The reaction Ti-O + H2 → Ti-H + H-O of one molecule with one Ti-O bond in amorphous TiO2 (at one 1.82 Å bond picked for a low product, with the attacked Ti bonded to 5 O, and the leaving O to 2 Ti at an angle of 146° to the bond, with the molecule beside it, before it reacts) was studied in r2SCAN+rVV10 (remark: a learned potential made the glass; other bonds change too), where its net Bader charge of the titanium atom under attack equals 2.26 e, its net atomic charge of the leaving O from Bader analysis equals -1.20 e, its atoms-in-molecules (AIM) net charge of the molecule's attacking hydrogen equals 0.02 e and its partial charge (Bader) on the transferred H equals -0.02 e.